hybrid DFT (HSE06) gives arsenic substituting for tellurium in LuAgTe2 (P-3m1) (1 out of 18) a computed widest band gap in the vicinity of the Fermi level of 1.310 eV and a computed energy gap between occupied and unoccupied states of 0.000 eV.